Calculated properties

r2SCAN run on Sn3Rh4MgBa2 in P-4m2, tetragonal finished: Ba 5p electron count per atom (filled states) = 6.0, centre of gravity of the occupied Ba 5p states with respect to the Fermi energy = -13.38 eV, Rh 4d electron count per atom (filled states) = 8.7, centre of gravity of the occupied Rh 4d states with respect to the Fermi energy = -2.16 eV, Sn 5s electron count per atom (filled states) = 1.5, centre of gravity of the occupied Sn 5s states with respect to the Fermi energy = -7.73 eV
r²SCAN+U run on A-site-ordered perovskite Mn4Cu3LaO12 finished: d ln μ/d ln V of the magnetic moment μ = 0.79, B = 211 GPa
r2SCAN run on OsBaH9 in P6_3/mmc, hexagonal finished: ε1 at 633 nm = 4.1, imaginary permittivity ε″ at 633 nm = 2.7
r²SCAN+U run on Ca2GaMoO6 in P21/c finished: elastic constant C44 = 111 GPa, elastic constant C55 = 82.4 GPa, elastic constant C66 = 83.9 GPa, elastic constant C15 = -11.1 GPa, elastic constant C25 = -3.3 GPa, elastic constant C35 = 2.5 GPa